compound  symmetry  case  functional  remark  result
Cr3CuAgO7  Fmmm, no. 69  -  PBE+U  -  volume 11.1 Å³ per atom
Ge4SSe2Te  Pm, no. 6  +3.38% [100]/[010] shear strain  DFT (LDA)  doubtful  mean electron mass 0.21 electron masses